a-HfO2 (6.7 OH/nm²), MoCl5 adsorbed, A = 1.19 nm², P = 10 Pa; transition-state theory on r2SCAN+rVV10 (remark: not checked against measurements; includes a rearrangement of the surface; one patch of a glass that a learned potential made); log10 of the equilibrium fractional coverage by the intact molecule, ignoring reactions (250 °C) 0.0
elementary step CCCHO* + * → CHCC* + O* on Rh(211); r2SCAN+rVV10//rev-vdW-DF2 (remark: the same calculation in rev-vdW-DF2 missed its lab check; the slab's lower magnetic state isn't used); activation barrier from the adsorbed reactant 1.09 eV
Cu3Sn (space group P63/mmc, no. 194), cell and coordinates from the r²SCAN meta-GGA; r²SCAN; ballistic conductance per area (across the (0001) plane) 0.718 ×10¹⁵ S/m²; ballistic conductance per area (across the (10-10) plane) 0.741 ×10¹⁵ S/m²; ballistic conductance per area (across the (11-20) plane) 0.761 ×10¹⁵ S/m²; ballistic conductance per area (across the (10-11) plane) 0.771 ×10¹⁵ S/m²
pristine (100) surface of TiN, reaction RuCp2 → C10H9Ru* + H* (by C-H scission, on the surface's metal atoms; RuCp2 = bis(cyclopentadienyl)ruthenium) at a full inhibitor layer of 3-hexyne (bound by hexyne → C6H9* + ½ H2; 2.8 per nm²), 1.78 nm² surface unit cell; optB88-vdW//r2SCAN+rVV10 (remark: not checked against measurements; a higher saddle may lie on the way; an unconfirmed saddle); transition-state energy (relative to the separated reactants) 2.20 eV; shift of the transition-state energy by the inhibitor (inhibited less uninhibited surface, each at its best site) 1.52 eV
a free-standing (100) film of 7 cation layers cut from rock salt (Fm-3m) MgO, 3×3 cell, bare; r2SCAN+rVV10 (remark: not checked against measurements); effective coordination number in cation layer 1 (counted from the surface, mean of both faces) 5.0; effective coordination number in cation layer 2 (counted from the surface, mean of both faces) 6.0; effective coordination number in cation layer 3 (counted from the surface, mean of both faces) 6.0; effective coordination number in cation layer 4 (counted from the surface, mean of both faces) 6.0
α-cristobalite SiO2(101) with 4.9 F per nm², etch step (*O)SiF3 + HF(g) + HF(g) → *OH + HF(g) + SiF4(g) (HF breaking the last Si-O back bond, with a second HF as the proton's relay; once the site has reacted with 2 HF), 1.63 nm² cell; r2SCAN+rVV10; length of the new O-H bond in the product 0.97 Å
aqueous-phase rupture of the Si–O linkage in SiF3-OSiH3, a cluster mimicking SiO2, by HF2⁻ in the presence of NH4⁺, 3 extra explicit H2O, [preassociated etchant] = 1 M, associative mechanism; LC-ωPBE-D3(BJ)/SMD//B3LYP-D4 (remark: this method missed its lab check; the change with temperature is unreliable); log10 of the Eyring rate per bond in s⁻¹ (80 °C, 1 mol/L of preassociated etchant) 7.2
titanium disilicide (space group Cmcm, no. 63), substitutional platinum impurity at the silicon site (PtSi), 4c silicon site, first neighbor another silicon atom 2.51 Å away; RPBE + defect scattering theory (remark: not checked against measurements); residual resistivity in the dilute limit (averaged over directions) 62.6 μΩ cm per at.%
free-standing (110) slab of monoclinic (P21/c) ZrO2 with 10 cation layers, unpassivated; r2SCAN+rVV10 (remark: not checked against measurements); surface energy (mean of both faces) 1.72 J/m2; energy relative to the bulk monoclinic (P21/c) phase 412.8 meV per cation; magnitude of the difference between its faces' vacuum levels 0.00 eV
sulfur–ruthenium neutral-atom pair in isolation, zero of energy at infinitely separated atoms, lowest electronic state obtained; scalar-relativistic MP2 (remark: not checked against measurements); interaction energy (0.7 Å apart) 449.8 eV; interaction energy (0.9 Å apart) 168.3 eV; interaction energy (1 Å apart) 100.5 eV; interaction energy (1.1 Å apart) 60.43 eV; interaction energy (1.2 Å apart) 35.56 eV; interaction energy (1.3 Å apart) 19.72 eV
polar Pca2₁ phase of ZrO2 with 6.25 cat.% Al and compensating vacancies on 1.56% of O sites, relaxed lattice parameters and positions (zero stress), one Zr30Al2O63 SQS, no configurational averaging; r2SCAN+rVV10; mean Bader charge of Al 2.59 e; mean Bader charge of Zr 2.69 e; mean Bader charge of O -1.36 e
SiICH2CHCH2 adsorbate on the Co/Si-terminated CoSi(100) facet; rev-vdW-DF2; net Bader charge on the adsorbate -0.07 e; work function change on adsorption (one adsorbate per 1.17 nm²) -0.37 eV; highest harmonic wavenumber of the adsorbate 3077 cm-1
antipolar o-Hf0.5Zr0.5O2 (Pbca) with 6.25% Ga cation substitution compensated by 1.56% vacancies on the O sublattice, epitaxially strained to the (001) plane of the polar phase at -2% biaxial strain, in its own lowest-energy orientation, single Hf15Zr15Ga2O63 SQS; LDA (remark: not checked against measurements); shortest edge of the pseudocubic cell 4.886 Å; middle edge of the pseudocubic cell 5.082 Å; longest edge of the pseudocubic cell 5.183 Å
SiO2 glass with six Si atoms per OH group (represented by Si36O75H6), one Xe atom, passing through the bottleneck of one cell (ring of 10 Si and 10 O), centred 1.85 Å from the nearest atom of the undeformed glass, tightest contact Xe to H at 2.86 Å; transition-state theory on r2SCAN+rVV10 (remark: not checked against measurements; the glass is a bond-switching model; uncertain by an order of magnitude or more; a real film may be far more permeable); log10 of the permeability in mol/(m s Pa) (that cell's, dilute gas, 25 °C) -57.3; log10 of the permeability in mol/(m s Pa) (that cell's, dilute gas, 200 °C) -41.4; log10 of the permeability in mol/(m s Pa) (that cell's, dilute gas, 400 °C) -33.3
V_Ga–H complex near the a-SiO2/a-InGaZnO4 interface, within non-crystalline InGaZnO4, 2.6 Å from interface no. 1; HSE06 (remark: one site in one model; includes a wider rearrangement of the stack; not checked against measurements); binding energy (positive if bound) relative to a free H atom (charge +1 before and after) 5.24 eV; binding energy (positive if bound) relative to a free H atom (charge -1 before and after) 4.35 eV; binding energy (positive if bound) relative to a free H atom (charge -2 before and after) 4.96 eV; binding energy (positive if bound) relative to a free H atom (Fermi level at mid-gap of amorphous InGaZnO4) 4.89 eV; binding energy (positive if bound) relative to a free H atom (Fermi level at the CBM of amorphous InGaZnO4) 3.76 eV
a single Cu adatom on Mo(110) with Ge in a quarter of its top layer; transition-state theory on RPBE with r2SCAN+rVV10's prefactor (remark: not checked against measurements; the added element's arrangement is assumed); rate per path of hopping in the easiest direction (25 °C) 26000 s⁻¹; rate per path of hopping in the easiest direction (100 °C) 950000 s⁻¹; rate per path of hopping in the easiest direction (250 °C) 5.8e+07 s⁻¹; rate per path of hopping in the easiest direction (400 °C) 5.7e+08 s⁻¹